Computed values

the gas-phase reaction Zr(MeCp)Me3 → Zr(MeCp)Me2 + Me by a collision-limit estimate on CCSD(T)//PBE0-D3(BJ) (remark: not checked against measurements) -> log10 of an upper bound on the high-pressure rate constant in s⁻¹ (200 °C) -14.8, log10 of an upper bound on the high-pressure rate constant in s⁻¹ (300 °C) -9.0, log10 of an upper bound on the high-pressure rate constant in s⁻¹ (400 °C) -5.0
splitting of chemisorbed CH3CH2CHC into adsorbed CH3CHCHC and a hydrogen adatom on Si-terminated Mo3Si(110) by harmonic transition-state theory on RPBE//rev-vdW-DF2 -> log10 of the forward rate constant in s⁻¹ (200 °C) 0.5, log10 of the forward rate constant in s⁻¹ (300 °C) 2.6, log10 of the forward rate constant in s⁻¹ (400 °C) 4.1, log10 of the backward rate constant in s⁻¹ (300 °C, per site at unit coverages) 6.2
one Bi atom on free-standing pristine monolayer 1H-MoSe2 by rev-vdW-DF2 on r²SCAN+rVV10 geometries (remark: the same calculation in r2SCAN+rVV10 missed its lab check) -> binding energy (at its deepest site, against the free atom, positive if bound) 0.39 eV, energy relative to the free atom (at the transition state for passing through) 4.94 eV
TaN (space group P-6m2) by RPBE on rescaled r²SCAN geometries (remark: not checked against measurements) -> bulk ballistic conductance per area at 300 K (along [10-10]) 0.0413 ×10¹⁵ S/m²
bare copper(111) versus amorphous SiO2, OH coverage 4.1 nm⁻², initial uptake of HfCl4 after the inhibitor trimethoxy(phenyl)silane (100 Pa; a layer with a one-molecule gap in each cell wherever it stays), precursor pressure of 10 Pa by transition-state theory on r²SCAN+rVV10 (no better than guessing on published processes) (remark: this method missed its lab check on sticking probabilities; first steps on ideal surfaces, not a film's selectivity; one patch of a glass that a learned potential made; the limits are for a further step that takes 1 s or no time; the slab has a lower form; this approach missed its lab check on selectivity) -> lower limit of log10 of the uptake rate on Cu(111) over that on SiO2 (150 °C) -3.0, lower limit of log10 of the uptake rate on Cu(111) over that on SiO2 (250 °C) -5.5, lower limit of log10 of the uptake rate on Cu(111) over that on SiO2 (350 °C) -7.1, upper limit of log10 of the uptake rate on Cu(111) over that on SiO2 (150 °C) 0.0, upper limit of log10 of the uptake rate on Cu(111) over that on SiO2 (250 °C) 0.0, upper limit of log10 of the uptake rate on Cu(111) over that on SiO2 (350 °C) 0.0
pristine Ru(0001), reaction RuCp2 → C10H9Ru* + H* (by C-H scission; RuCp2 = bis(cyclopentadienyl)ruthenium) at a full inhibitor layer of butylphosphonic acid (bound by BuPO3H2 → PC4H10O3* + ½ H2; 5.7 per nm²), less one molecule per cell,, simulation cell cross-section 1.57 nm² by optB88-vdW//r²SCAN+rVV10 (remark: not checked against measurements; an unconfirmed saddle; the reference layer relaxed to a lower form; the top may be a constrained point on the way into the layer) -> transition-state energy (relative to the separated reactants) 1.38 eV, activation barrier (from the adsorbed state) 2.03 eV, shift of the transition-state energy by the inhibitor (inhibited less uninhibited surface, each at its best site) 2.94 eV
O-site N dopant in amorphous InGaZnO (In/Ga/Zn = 3/1/2), O site coordinated by one Ga (1.88 Å), one Zn (1.98 Å) and two In (2.11, 2.27 Å) in the pristine host by HISS (remark: a learned potential made the glass; not checked against measurements, and a related check on crystals missed; one site in one model; may include the glass's own relaxation) -> transition level below conduction band (+1/-1) 1.27 eV, transition level above valence band (+1/-1) 1.78 eV
gaseous AlH2(vinyl), name: dihydrido(vinyl)aluminium by ωB97X-D3(BJ) -> Hirshfeld charge on the Al atom 0.52 e, Hirshfeld charge on each lone H on the central Al -0.16 e, Hirshfeld charge on the vinyl ligand -0.19 e
c-Si, substitutional Fe, charge 0, spin 2, about Cs symmetry, nucleus: Si with 4 Si at 2.33 to 2.36 Å, 3.9 Å from the atom with the most spin, mean of 2 alike by HSE06 -> net spin on the atom (in its Voronoi cell) 0.026 electrons, net s spin on the atom (in its PAW sphere) 0.002 electrons, net p spin on the atom (in its PAW sphere) 0.007 electrons, net d spin on the atom (in its PAW sphere) 0.002 electrons
Sb-doped m-HfO2 (P21/c), 18.8 cat% Sb, with 4.69% compensating O vacancies, fully relaxed, single Hf26Sb6O61 SQS by r²SCAN+rVV10 (remark: not checked against measurements) -> shortest edge of the pseudocubic cell 5.143 Å, middle edge of the pseudocubic cell 5.181 Å, longest edge of the pseudocubic cell 5.384 Å
bare W(110), NH3 adsorbed on a full inhibitor layer of acetylacetone (enol) (bound by Hacac → C5H7O2* + ½ H2; 2.7 per nm²), 1.48 nm² cell by r²SCAN+rVV10 -> change in the cell's dipole moment on adsorption (positive if its positive end points outward) 0.23 e Å, change in work function on adsorption -0.28 eV, zero-point correction to the adsorption energy 0.14 eV, harmonic entropy of adsorption (250 °C, 1 bar) -158 J/(mol K)
hexagonal GaN, P-on-N substitution, charge +1, spin 1/2, about C1 symmetry, nucleus: Ga with 3 N at 1.92 to 1.93 Å and 1 P at 2.23 Å, 2.23 Å from the atom with the most spin by PBEsol on HSE06 geometries (remark: the isotropic part lacks core polarization) -> isotropic ⁶⁹Ga hyperfine coupling a -28.6 MHz, axial ⁶⁹Ga hyperfine coupling b (A∥ = a + 2b) 1.52 MHz
dissociation of SnOCl2 into SnCl2 and O in the gas phase by ωB97M-V//ωB97X-D3(BJ) (remark: not checked against measurements) -> bond dissociation energy at 0 K 2.18 eV
isolated Kr⁰–Ir⁰ atom pair, lowest-energy electronic solution found, vs. two non-interacting atoms by scalar-relativistic PBE0 (remark: not checked against measurements; lacks spin-orbit coupling, which matters here) -> interaction energy (1.8 Å apart) 5.892 eV, interaction energy (2 Å apart) 2.085 eV, interaction energy (2.2 Å apart) 0.847 eV, interaction energy (2.4 Å apart) 0.535 eV, interaction energy (2.6 Å apart) 0.189 eV, interaction energy (2.8 Å apart) 0.048 eV
isolated He⁰–Lu⁰ atom pair, lowest-energy electronic solution found, vs. two non-interacting atoms by scalar-relativistic PBE0 (remark: not checked against measurements) -> interaction energy (0.8 Å apart) 52.06 eV, interaction energy (0.9 Å apart) 34.19 eV, interaction energy (1 Å apart) 22.80 eV, interaction energy (1.1 Å apart) 15.25 eV, interaction energy (1.2 Å apart) 10.17 eV, interaction energy (1.3 Å apart) 6.762 eV
gas-phase reaction Ge(OiPr)2 → Ge(OH)(OiPr) + propene by ωB97M(2)//PBE0-D3(BJ) (remark: not checked against measurements) -> activation enthalpy at 298 K (one step) 253.6 kJ/mol